Q: What does mBEEF give for Ag_Cu (site 1 of 2) in SrCu₃ [R-3m] (16.7% Ag)?
A: The average DOS within approximately ±0.4 eV of the Fermi level is 0.365 states/eV per atom.

Q: What does HSE06 give for Rh6CuAl5 [Cmmm]?
A: The average DOS within approximately ±0.4 eV of the Fermi level is 0.188 states/eV per atom.

Task: estimate the PBEsol result for Bi substituting for Sb (4-fold site) in Y2Ni4GeSb3 [P-4m2] (1 in 12).
Answer: average DOS within approximately ±0.4 eV of the Fermi level 0.485 states/eV per atom

Task: estimate the r2SCAN result for Cr_Nb in columbium (1 in 32).
Answer: average DOS within approximately ±0.4 eV of the Fermi level 1.345 states/eV per atom